{"formula": "Cr3C2", "sg": "Cmcm", "case": "N substituting for C (6-fold site), 1 in 12", "xc": "AM05", "density of states within about 0.4 eV of the Fermi energy [states/eV per atom]": 0.785}
{"formula": "AgIn4Bi", "sg": "Pm", "case": "Pb substituting for In (site 3 of 4), 25% Pb", "xc": "HISS", "density of states within about 0.4 eV of the Fermi energy [states/eV per atom]": 0.376}
{"formula": "La2Pt4PdGa3", "sg": "C222", "case": "Pb substitutional on Ga (8-fold site), 1 in 9", "xc": "GGA-PBEsol", "density of states within about 0.4 eV of the Fermi energy [states/eV per atom]": 0.470}
{"formula": "La8AgCu2", "sg": "C2/m", "xc": "HISS", "density of states within about 0.4 eV of the Fermi energy [states/eV per atom]": 0.795}
{"formula": "PtPd12In3", "sg": "P4/mmm", "case": "neutral In vacancy (site 2 of 2), 32-atom cell", "xc": "GGA-PBEsol", "density of states within about 0.4 eV of the Fermi energy [states/eV per atom]": 1.069}
{"formula": "1T-tantalum(IV) sulfide", "sg": "P-3m1", "case": "Zr substitutional on Ta, 25% Zr", "xc": "rVV10", "density of states within about 0.4 eV of the Fermi energy [states/eV per atom]": 0.468}
{"formula": "Nb3GaC", "sg": "Cmcm", "xc": "WC", "density of states within about 0.4 eV of the Fermi energy [states/eV per atom]": 0.453}
{"formula": "HfPtSe2Te2", "sg": "P-3m1", "case": "S substitutional on Te, 1 in 8", "xc": "r2SCAN+rVV10", "density of states within about 0.4 eV of the Fermi energy [states/eV per atom]": 0.147}
{"formula": "V2Ru3", "sg": "I4/mmm", "xc": "optB88-vdW", "density of states within about 0.4 eV of the Fermi energy [states/eV per atom]": 0.911}
{"formula": "La2Pd4ZnAl3", "sg": "C222", "xc": "HSE", "density of states within about 0.4 eV of the Fermi energy [states/eV per atom]": 0.566}
{"formula": "Y2Pt3PdGe4", "sg": "P-4m2", "case": "neutral Pt vacancy (4-fold site), 30-atom cell", "xc": "GGA-PBEsol", "density of states within about 0.4 eV of the Fermi energy [states/eV per atom]": 0.487}
{"formula": "Ca3N", "sg": "P6_3/mcm", "case": "C substitutional on N, 1 in 6", "xc": "r2SCAN+rVV10", "density of states within about 0.4 eV of the Fermi energy [states/eV per atom]": 0.504}
{"formula": "ZrSn3S6Te2", "sg": "Cm", "case": "P substitutional on S (site 2 of 4), 1 in 12", "xc": "r²SCAN", "density of states within about 0.4 eV of the Fermi energy [states/eV per atom]": 0.170}
{"formula": "Ag4CuIn", "sg": "P4/mmm", "case": "neutral Cu vacancy, 24-atom cell", "xc": "HSE", "density of states within about 0.4 eV of the Fermi energy [states/eV per atom]": 0.267}
{"formula": "Pd3Se2", "sg": "R3", "case": "Br substitutional on Se, 1 in 14", "xc": "MS0", "density of states within about 0.4 eV of the Fermi energy [states/eV per atom]": 0.392}
{"formula": "ZrRu3C", "sg": "R-3m", "xc": "r²SCAN", "density of states within about 0.4 eV of the Fermi energy [states/eV per atom]": 0.310}
{"formula": "Sr2Zn2HgAl", "sg": "P-6m2", "xc": "AM05", "density of states within about 0.4 eV of the Fermi energy [states/eV per atom]": 0.596}
{"formula": "V3B4", "sg": "C2/m", "xc": "BEEF-vdW", "density of states within about 0.4 eV of the Fermi energy [states/eV per atom]": 0.406}
{"formula": "BaRh2GaAs", "sg": "I4mm", "case": "P substitutional on As, 1 in 5", "xc": "GGA-PBEsol", "density of states within about 0.4 eV of the Fermi energy [states/eV per atom]": 0.353}
{"formula": "FeIrCo4", "sg": "Pmmm", "case": "Pt substitutional on Fe, 1 in 6", "xc": "r²SCAN", "remark": "not the ground state", "density of states within about 0.4 eV of the Fermi energy [states/eV per atom]": 0.857, "spin polarization ratio near the Fermi energy [%]": -56.16, "total magnetic moment per cell [Bohr magnetons]": 65.27, "max. atomic spin moment m_s [Bohr magnetons]": 3.015}
{"formula": "Pt9ZnSn2", "sg": "P4/mmm", "case": "Sb substitutional on Sn, 1 in 8", "xc": "r²SCAN", "density of states within about 0.4 eV of the Fermi energy [states/eV per atom]": 0.497}
{"formula": "A15 triniobium germanide", "case": "Sc substitutional on Nb, 16.7% Sc", "xc": "GGA-PBEsol", "density of states within about 0.4 eV of the Fermi energy [states/eV per atom]": 1.137}
{"formula": "titanium sesquioxide", "sg": "Immm", "case": "Zr substitutional on Ti, 7.14% Zr", "xc": "HSE", "remark": "doubtful: the cell isn't fully relaxed", "density of states within about 0.4 eV of the Fermi energy [states/eV per atom]": 0.085}
{"formula": "NbMoSn4", "sg": "I4/mcm", "case": "Bi substitutional on Sn, 1 in 16", "xc": "optB88-vdW", "density of states within about 0.4 eV of the Fermi energy [states/eV per atom]": 0.603}
{"formula": "ZrMoSeTe3", "sg": "P3m1", "case": "neutral Zr vacancy, 24-atom cell", "xc": "TM", "density of states within about 0.4 eV of the Fermi energy [states/eV per atom]": 0.180}
{"formula": "Ba4Mg3Zn", "sg": "P4/mmm", "case": "neutral Zn vacancy, 32-atom cell", "xc": "BEEF-vdW", "density of states within about 0.4 eV of the Fermi energy [states/eV per atom]": 1.020}
{"formula": "Hf2NbC3", "sg": "P-3m1", "case": "Ta substitutional on Hf, 1 in 8", "xc": "GGA-PBEsol", "density of states within about 0.4 eV of the Fermi energy [states/eV per atom]": 0.256}
{"formula": "Zr3In2Al", "sg": "P4/mmm", "case": "Sn substitutional on Al, 1 in 4", "xc": "HSE03", "density of states within about 0.4 eV of the Fermi energy [states/eV per atom]": 0.537}
{"formula": "Hf2Si", "sg": "I4/mcm", "case": "Pd substituting for Hf, 1 in 16", "xc": "BLYP", "density of states within about 0.4 eV of the Fermi energy [states/eV per atom]": 0.586}
{"formula": "TiNi6Al", "sg": "P4/mmm", "xc": "AM05", "density of states within about 0.4 eV of the Fermi energy [states/eV per atom]": 0.804}
{"formula": "SnSiGe2", "sg": "P3m1", "case": "Sb substitutional on Si (next to 1 Ge and 3 Si), 1 in 8", "xc": "HSE", "density of states within about 0.4 eV of the Fermi energy [states/eV per atom]": 0.193}
{"formula": "MgPd3In3", "sg": "R-3m", "xc": "rev-vdW-DF2", "density of states within about 0.4 eV of the Fermi energy [states/eV per atom]": 0.406}